Simulation summary

At the PBE0 level, hexagonal ZrSiC2 (space group P63mc) shows a calculated bandgap energy of 2.23 eV.
At the PBE level, tetragonal La2CrO6 (space group I-42m) shows a length of lattice vector a of 4.299 Å, a unit cell dimension c of 15.61 Å, a density ρ of 4.903 g/cm³ and an average distance from each atom to its closest neighbor of 2.000 Å.